First-principles data

| Compound | Space group | System | Method | Remark | Workfunction [eV] | expt. |
|---|---|---|---|---|---|---|
| Hf2Ir | I4/mmm | (0 0 1) facet, 5.2 Å thick film | PBEsol | doubtful | 3.70 | - |
| Ag2V3S6Se | P-62m | (10-10) facet, 14.1 Å thick film | r2SCAN | - | 4.81 | - |
| Zr2S3 | C2/m | (0 1 0) facet, 10.7 Å thick film | HSE06 | - | 4.01 | - |
| TiTaMoAl | P4mm | (1 1 0) facet, 9.2 Å thick film | GAM | - | 4.69 | - |
| TiPd2Sn | - | (100)-oriented slab, ~8 Å slab cut parallel to {110} of the tetragonal parent structure, with Pt occupying the outermost Pd sites | HISS | - | 4.44 | - |
| Pt2GaSi | P2_1/m | (0 0 1) facet, 6.2 Å thick film | r2SCAN | - | 3.95 | - |
| K2AlF6 | - | (10-10)-oriented slab, thickness t ≈ 10 Å (ordered-cell indices), Rb substitution at the outermost K sites | HSE12 | - | 8.43 | - |
| Rh3Ni | Pmmm | (1 1 0) facet, 10.8 Å thick film | LDA | - | 5.34 | - |
| BaCu2Al | - | (11-20)-oriented slab, thickness t ≈ 13 Å (ordered-cell indices), Ca substitution at the outermost Ba sites | r2SCAN | - | 3.91 | - |
| TiNbSi4 | F222 | (1 1 0) facet, 8.3 Å thick film | r2SCAN | - | 4.23 | - |
| CoCu4Al5 | C2/m | (1 0 0) facet, 10.0 Å thick film | r2SCAN | - | 4.13 | - |
| Ba5Mg4Ga | P4/mmm | (1 1 0) facet, 8.8 Å thick film | HSE06 | - | 2.53 | - |
| Hf5RhSb2 | I4/mcm | (1 0 1) facet, 12.2 Å thick film | r2SCAN | - | 3.75 | - |
| Y2Sb | P4/nmm | (1 0 0) facet, 8.8 Å thick film | PBEsol | - | 3.30 | - |
| Au4In2Sb | R-3m | (11-20) surface, 7.2 Å film | r2SCAN | - | 4.37 | - |
| CoV | P63/mmc | (10-10) surface, 8.1 Å film | PBEsol | - | 4.55 | - |
| HfZr3CN3 | P4mm | (1 1 0) facet, 4.6 Å thick film | r2SCAN | - | 2.43 | - |
| CaVGe3 | P6_3/mmc | (11-20) facet, 6.1 Å thick film | HSE06 | - | 4.63 | - |
| Au2Ag8Zn | - | (001) film, about 12 Å thick (on the ordered crystal's own axes), with Cu for the outermost Ag | HSE06 | - | 4.40 | - |
| NbW2Mo3 | Cmmm | (0 1 0) facet, 14.2 Å thick film | r2SCAN+D3(BJ)-ATM | - | 3.84 | - |
| PdAuIn2 | P-3m1 | (10-10) facet, 14.5 Å thick film | PBEsol | - | 4.01 | - |
| Pt3Bi4Te2 | P31m | (10-10) facet, 12.2 Å thick film | HISS | - | 4.90 | - |
| VW | Cmmm | (1 0 0) facet, 4.6 Å thick film | PBEsol | - | 3.96 | - |
| SrRhNiGa2 | I-4m2 | (100) surface, 8.2 Å film | HSE06 | - | 3.71 | - |
| ScAlGe | - | (100)-oriented slab, thickness ≈ 8 Å, indices referred to the ordered cell | SCAN+rVV10 | - | 3.34 | - |
| TiTaMo3 | Fmm2 | (0 1 0) facet, 4.5 Å thick film | r2SCAN+SOC | - | 4.62 | - |
| CrPdP | - | (10-10) film, about 11 Å thick | r2SCAN | - | 4.38 | - |
| Al | P4_132 | (0 0 1) facet, 6.9 Å thick film | LDA | - | 4.27 | Al (fcc, Fm-3m): work function 4.41 eV ((001) face) |
| MoIr2 | Pnma | (100) surface, 9.5 Å film | HSE06 | - | 4.86 | - |
| ordered MoGe0.5Si1.5 | P4mm | (1 1 0) facet, 9.1 Å thick film | r2SCAN | - | 4.18 | - |
| CoAl6Ge2 | P-62m | (10-10) surface, 23.0 Å film | r2SCAN | - | 3.99 | - |
| CoCuAl3 | R3m | (11-20) facet, 8.2 Å thick film | PBEsol | - | 4.10 | - |